DFT results

According to LAK on r²SCAN geometries, 3C-SiC (F-43m) with Mg on 1.56% of the Si sites (7.6×10²⁰ cm⁻³) (periodic array of neutral dopants, at the undoped r2SCAN lattice, no spin-orbit coupling) (remark: not checked against measurements; the valence band edge is ill-defined) has a calculated E − E_VBM of the second-lowest minority-spin impurity band in the gap, band average of 0.57 eV, a calculated minimum of the second-lowest minority-spin dopant-induced band in the gap relative to the valence band maximum of 0.50 eV, a calculated E_top of the second-lowest minority-spin gap impurity band, referenced to E_V of 0.62 eV, a fractional occupancy of the second-lowest impurity band in the band gap, minority spin of 3 %, a Mg-projected weight of the second-lowest minority-spin IB in the gap of 5 % and a contribution of the neighbors of Mg to the second-lowest minority-spin impurity band in the gap of 44 %.